When an ordered monolayer of the thiol C12H10S (R-SH → RS* + ½ H2, R = biphenyl-4-yl) on clean tantalum (110) surface (3.72 × 10¹⁴ molecules/cm², 2 per cell) is calculated with r2SCAN+rVV10 on rev-vdW-DF2 geometries (remark: not checked against measurements), the substrate workfunction (WF) before SAM deposition is 5.00 eV.